Simulation summary

[HSE06-D3(BJ)//r²SCAN+rVV10] α-quartz SiO2(0001) surface with 9.7 geminal OH groups per nm², etch step (*O)2SiCl2 + HF(g) → (*O)SiCl2F + *OH (HF breaking the Si-O back bond), cell area 1.44 nm² (remark: r2SCAN+rVV10 missed its lab check on barriers): activation energy from the adsorbed state = 1.65 eV, relative TS energy (separated reactants = 0) = 1.21 eV, ΔE‡_rev = 1.05 eV
[HSE06 on r²SCAN geometries] amorphous InGaZnO4 (cooled at 3 K/ps), Ga atom (bonded to 4 O at 1.82 to 1.89 Å), defect-free, quenched sample 8 (remark: such values missed their lab check; a learned potential made the glass): quadrupole interaction constant C_Q of the ⁷¹Ga nucleus = 18.6 MHz